CaZrO3 in R-3 | PBE0+SOC | calculated E_gap 7.29 eV
CsCuClI in Cmcm | DD-RSH-CAM | calculated E_gap 5.17 eV
LaMg2Ag4 in I4/mmm, on the lattice of SrMg2Ag4 | vdW-DF2 | calculated E_gap 0.00 eV
V3N2 in R-3c | HISS+SOC | calculated E_gap 0.00 eV
LiScAuGa in F-43m | r²SCANh | calculated E_gap 0.89 eV
ordered Hg0.5Zn0.5Se in Pmc2_1 | DD-r²SCANH | calculated E_gap 1.06 eV
Rb2NaBeF6 in Fm-3m | mBEEF | calculated E_gap 0.00 eV
Ag2HgGeTe4 in I-4, -0.75% biaxial strain in the (001) plane | r²SCAN+D3(BJ)+SOC | calculated E_gap 0.00 eV
Hg2Cd4S3Se3 in P3m1 | SOGGA (remark: doubtful: the gap is so narrow that the bands may be crossed or inverted) | calculated E_gap 0.03 eV
ZrCoAs in F-43m, -2.4% biaxial strain in the (001) plane | r²SCAN-L | calculated E_gap 1.25 eV
Al2WMo in Fm-3m | HSE06 | calculated E_gap 0.00 eV
PbGaAlSe4 in P4/nbm | HSE06 | calculated E_gap 1.83 eV
Ti3Ag4 in I4/mmm | r2SCAN | calculated E_gap 0.00 eV
ordered Ga0.25Al0.75As0.75P0.25 in Pmm2 | M11 | calculated E_gap 6.16 eV
ordered Mg0.8Zn0.2O in Immm, at 4 GPa | TM | calculated E_gap 3.48 eV
ordered Sr0.25Ca0.75AuAs in C2/m | r2SCAN | calculated E_gap 0.00 eV